CoSi (cobalt monosilicide) (P2_13, #198), H bound to the Si vacancy, H adjacent to 3 Co by r²SCAN → Bader charge of H -0.18 e, Bader volume of H 3.7 Å³
monoclinic HfO2 (P21/c), interstitial Fe, charge +2, 2 unpaired electrons, no free-carrier scattering, 1e20 defects/cm³ by PBEsol (partly with r2SCAN force constants) + T-matrix and Boltzmann transport (remark: the same calculation in r2SCAN missed its lab check on dopants that give free carriers; the defect's scattering is probably a little low; leaves out scattering by the defect's spin or reorientation; the host's anharmonic force constants fit less well than usual; sensitive to a small gap between the defect's levels) → mean phonon-defect scattering rate (1.5 THz) 4.2 ns⁻¹, mean phonon-defect scattering rate (2 THz) 13 ns⁻¹, mean phonon-defect scattering rate (3 THz) 59 ns⁻¹, mean phonon-defect scattering rate (4 THz) 79 ns⁻¹, mean phonon-defect scattering rate (6 THz) 110 ns⁻¹, mean phonon-defect scattering rate (8 THz) 93 ns⁻¹